{"compound": "a free-standing (001) film of 6 cation layers cut from tetragonal (P42/nmc) Hf0.5Zr0.5O2", "system": "indexed on a 3.6 × 3.6 × 5.2 Å cell, Hf and Zr in alternate planes, with 2 HCl taken up on each face per 26 Å² cell", "method": "one-shot HSE06 on r²SCAN+rVV10 orbitals and geometries", "remark": "not checked against measurements; the bare film is only metastable", "energy of adsorption on the initially bare film, per HCl (negative when energetically favoured) [eV]": -1.099}